We ran PBEsol on HSE06 geometries on a germanium substitutional on silicon neighboring a silicon antisite on the nitrogen site in β-silicon nitride (space group P63/m) (charge state +2, total spin 1/2, N site with CN = 3 (avg. N–Si 1.74 Å), point group ≈ Cs) and found that its N↑ − N↓ summed over all Ge atoms is 0.28 electrons, its N↑ − N↓ summed over all N atoms is 0.36 electrons and its N↑ − N↓ summed over all Si atoms is 0.36 electrons.
We ran r2SCAN on HSE06 geometries on a nitrogen substitutional on oxygen neighboring a nitrogen substitutional on oxygen in argutite (germanium dioxide) (charge 0, spin 1, approx. C2h) and found that its N↑ − N↓ summed over all Ge atoms is -0.05 electrons, its N↑ − N↓ summed over all N atoms is 1.75 electrons and its N↑ − N↓ summed over all O atoms is 0.30 electrons.
When substitutional germanium neighboring substitutional tellurium in diamond cubic silicon (space group Fd-3m) (charge state +1, total spin 1/2, approximate point group C3v) is calculated with HSE06 (remark: probably depends on the cell's size; sensitive to the k-mesh), the N↑ − N↓ summed over all Ge atoms is 0.09 electrons, the N↑ − N↓ summed over all Si atoms is 0.89 electrons and the N↑ − N↓ summed over all Te atoms is 0.01 electrons.
When a germanium substitutional on zirconium neighboring a niobium substitutional on zirconium in monoclinic zirconia (space group P21/c) (defect charge -2, electron spin 1/2, point symmetry ~C1) is calculated with PBEsol on HSE06 geometries, the N↑ − N↓ summed over all Ge atoms is 0.00 electrons, the N↑ − N↓ summed over all Nb atoms is 0.64 electrons, the N↑ − N↓ summed over all O atoms is 0.23 electrons and the N↑ − N↓ summed over all Zr atoms is 0.13 electrons.
We ran HSE06 on a phosphorus substitutional on germanium neighboring an antimony substitutional on silicon in zinc-blende Si0.5Ge0.5 (chemically ordered alloy, defect charge +1, spin state S = 1/2, approximate point group C3v) and found that its N↑ − N↓ summed over all Ge atoms is 0.29 electrons, its N↑ − N↓ summed over all P atoms is 0.26 electrons, its N↑ − N↓ summed over all Sb atoms is 0.23 electrons and its N↑ − N↓ summed over all Si atoms is 0.23 electrons.
We ran HSE06 on substitutional phosphorus neighboring the vacancy in germanium-I (expt. lattice, Q = -2, spin state S = 1/2, point symmetry ≈ Cs) (remark: probably depends on the cell's size; sensitive to the k-mesh) and found that its N↑ − N↓ summed over all Ge atoms is 0.99 electrons and its N↑ − N↓ summed over all P atoms is 0.01 electrons.